- tetragonal P42/nmc ZrO2 with N occupying 3.12% of anion sites and compensating V_O on 1.56% of O sites, clamping: polar-phase (111) plane at +2% biaxial strain, orientation: lowest in energy for this phase, cell: Zr32O61N2: HSE06 on r²SCAN+rVV10 geometries (remark: not checked against measurements; the tetragonal cell is distorted, and is tetragonal only on average) highest occupied energy level vs. that of the ferroelectric Pca2_1 film, aligned on the anions 0.06 eV, conduction band edge relative to that of the polar Pca21 film, with levels aligned at the anions 0.46 eV
- P42/nmc tetragonal Hf0.5Zr0.5O2, Ga on 12.5% of cation sites, compensating O vacancies on 3.12% of O sites, epitaxially strained to the (001) plane of the polar phase at +2% biaxial strain, in its own lowest-energy orientation, single Hf14Zr14Ga4O62 SQS: HSE06 on r²SCAN+rVV10 geometries (remark: not checked against measurements; the polar phase is strongly distorted; the tetragonal cell is distorted, and is tetragonal only on average) highest occupied energy level vs. that of the ferroelectric Pca2_1 film, aligned on the anions -0.05 eV, conduction band edge relative to that of the polar Pca21 film, with levels aligned at the anions -0.03 eV